ωB97M-V//ωB97X-D3(BJ) gives gaseous W(CF3)Cl5 (name: pentachloro(trifluoromethyl)tungsten) a change in the cation's energy on relaxing from the neutral's geometry of -1.19 eV and a change in the anion's energy on relaxing from the neutral's geometry of -0.44 eV.
ωB97M-V//ωB97X-D3(BJ) gives gaseous FeCl2(CO)4 (name: tetracarbonyldichloroiron) a change in the cation's energy on relaxing from the neutral's geometry of -0.27 eV and a change in the anion's energy on relaxing from the neutral's geometry of -0.75 eV.
ωB97M-V//ωB97X-D3(BJ) predicts that gaseous NbBr3 (name: niobium tribromide) has a change in the cation's energy on relaxing from the neutral's geometry of -0.22 eV and a change in the anion's energy on relaxing from the neutral's geometry of -0.30 eV.
ωB97M-V//ωB97X-D3(BJ) predicts that gaseous RhCl(CO)2 (name: dicarbonylchlororhodium) has a change in the cation's energy on relaxing from the neutral's geometry of -0.30 eV and a change in the anion's energy on relaxing from the neutral's geometry of -0.44 eV.
ωB97M-V//ωB97X-D3(BJ) predicts that gaseous ZnMe2(py) (name: dimethyl(pyridine)zinc) has a change in the cation's energy on relaxing from the neutral's geometry of -1.03 eV.
ωB97M-V//ωB97X-D3(BJ) gives gaseous Al(Me-amd) (name: (N,N'-dimethylacetamidinato)aluminium) a change in the cation's energy on relaxing from the neutral's geometry of -0.35 eV.
ωB97M-V//ωB97X-D3(BJ) gives gaseous NCO (name: the neutral radical of the isocyanato ligand) a change in the cation's energy on relaxing from the neutral's geometry of -0.29 eV and a change in the anion's energy on relaxing from the neutral's geometry of -0.16 eV.
ωB97M-V//ωB97X-D3(BJ) gives gaseous InHEt2 (name: diethylhydridoindium) a change in the cation's energy on relaxing from the neutral's geometry of -0.87 eV.
ωB97M-V//ωB97X-D3(BJ) predicts that gaseous InH2(OMe) (name: dihydrido(methoxo)indium) has a change in the cation's energy on relaxing from the neutral's geometry of -0.77 eV and a change in the anion's energy on relaxing from the neutral's geometry of -0.55 eV.
ωB97M-V//ωB97X-D3(BJ) predicts that gaseous TaF4(OtBu) (name: (tert-butoxo)tetrafluorotantalum) has a change in the cation's energy on relaxing from the neutral's geometry (the cation is rearranged) of -1.85 eV.
ωB97M-V//ωB97X-D3(BJ) predicts that gaseous Co(iPr-amd) (name: (N,N'-diisopropylacetamidinato)cobalt) has a change in the cation's energy on relaxing from the neutral's geometry of -0.25 eV.
ωB97M-V//ωB97X-D3(BJ) gives gaseous TaF3Cl (name: chlorotrifluorotantalum) a change in the cation's energy on relaxing from the neutral's geometry of -1.19 eV and a change in the anion's energy on relaxing from the neutral's geometry of -0.96 eV.